Computed values

We ran r2SCAN on r2SCAN+rVV10 geometries on an N atom (bonded to 2 C and Hf) of intact adsorbed Hf(NEtMe)4 on bare (10-10) face of AlN (0.59 nm⁻² coverage) (remark: partly dissociated, with a bond stretched by over 18%; at best metastable, as a reacted form is lower) and found that its ground-state Bader charge of N is -1.27 e, its Bader charge on core-ionised N, counting the hole's positive charge is -1.19 e and its ΔN_Bader of the adsorbate (core-hole state minus ground state, overestimates charge transfer) is 0.25.
We ran r2SCAN on magnesium on the boron site paired with silicon on the boron site in h-BN [P6₃/mmc, #194] (at the measured lattice, charge 0, atom: N with 1 B at 1.39 Å, 1 Si at 1.61 Å and 1 Mg at 1.97 Å, 1.6 Å from the defect) and found that its ground-state Bader charge of N is -2.23 e and its Bader charge difference Δq of N (defective minus pristine crystal) is -0.01 e.
We ran r2SCAN on r2SCAN+rVV10 geometries on an N atom (in C6H19AlN3; bonded to H, 2 C and Al) of reacted Al(NMe2)3 (turned into C6H19AlN3 (with H from the slab, on O)) on OH- and H-passivated Si(100)-2×1 (one of each per dimer, OH lining one side of the row and H the other) (0.85 nm⁻² coverage) (remark: the surface is metastable, as it has a lower form; other products may be lower) and found that its ground-state Bader charge of N is -1.30 e, its Bader charge on core-ionised N, counting the hole's positive charge is -1.26 e and its ΔN_Bader of the adsorbate (core-hole state minus ground state, overestimates charge transfer) is 0.10.
We ran r2SCAN on arsenic on the nitrogen site paired with calcium on the gallium site in hexagonal GaN (charge state +3) and found that its Bader charge on a single N atom at 1.6 Å from the defect centre is -1.49 e, its Bader charge on a single N atom at 1.8 Å from the defect centre is -1.46 e, its Bader charge on a single N atom at 2.3 Å from the defect centre is -1.62 e, its Bader charge on a single Ga atom at 3.0 Å from the defect centre is 1.58 e, its Bader charge on a single Ga atom at 3.1 Å from the defect centre is 1.56 e and its Bader charge on a single Ga atom at 3.3 Å from the defect centre is 1.63 e.